r2SCAN predicts that Ga$_{7}$AlP$_{8}$ in F$\bar{4}$3m, No. 216 has a band gap's slope at 300 K (by thermal expansion) of 0.02 meV/K, a band gap's zero point shift (by thermal expansion) of 8 meV and a band gap's shift at 300 K (by thermal expansion) of 10 meV.
r2SCAN+U gives CuNiF$_{4}$ in P2$_{1}$/c, No. 14 an energy above hull of 6 meV/atom and a density of 4.90 g/cm³.
r2SCAN predicts that La$_{2}$OSeF$_{2}$ in P6$_{3}$/m, No. 176 (evaluated at temperature T = 300 K) has a frequency below which heat is carried in 100 nm grains (50%) of 67 cm-1 and a frequency below which heat is carried in 100 nm grains (90%) of 139 cm-1.
r2SCAN + SOC gives holes in Cs2Pd3S4 in Fmmm (remark: The undoped crystal's own electrons and holes change the coefficient by 10 μV/K or more up to 10¹⁸ per cm³ at 900 K, and the second set's often at heavier doping and lower temperature too. Those values hang on the gap, and on giving electrons and holes the same relaxation time. r2SCAN usually makes a gap too narrow. HSE06 gives these bands a gap of 2.35 eV) a highest power factor over relaxation time (300 K) of 7.4 ×10¹⁰ W/(m K² s), a highest power factor over relaxation time (600 K) of 10 ×10¹⁰ W/(m K² s) and a highest power factor over relaxation time (900 K) of 11 ×10¹⁰ W/(m K² s).